Calculated properties

K₂Li₂NpO₄ [C2/m]
functional: r²SCAN
hole effective mass at 12° from the c axis: 39 m0

Na3BeO3 [P21/c]
functional: r²SCAN
hole eff. mass (c direction): 11 m0
m_h* (∥ b): 12 m0